DFT results

Formula  Symmetry  Functional  Result
Li₄VI₆F  Cm  r2SCAN+U+rVV10  volume 29.2 Å³ per atom
CaFe₂Ge₃  Cmcm  r²SCAN  mean spins with what they induce (Fe) 2.01 μB